Calculated properties

| Formula | Space group | System | Method | Remark | DOS near E_F (about ±0.4 eV) [states/eV per atom] |
|---|---|---|---|---|---|
| Ca6 Mg2 Sr1 | P4/mmm, tetragonal | neutral Sr vacancy, 36-atom cell | r2SCAN meta-GGA | - | 1.034 |
| Fe1 Ru1 Sc1 Ta1 | F4̄3m, cubic | Hf at the Ta position, 1 in 8 | GGA-PBEsol | doubtful | 0.312 |